GGA-PBEsol run on α-cristobalite SiO2(101) with 4.9 NH2 per nm², band of the antisymmetric N-H stretch of weakly hydrogen-bonded NH2 bonded to Si (2 modes per cell) at the reacting site after the step N-H* + HfCl4 → N-HfCl3* + HCl, 1.6 nm² cell (remark: one of several forms of this termination; the product may have lower forms) finished: mean bond distance of the stretching bonds = 1.022 Å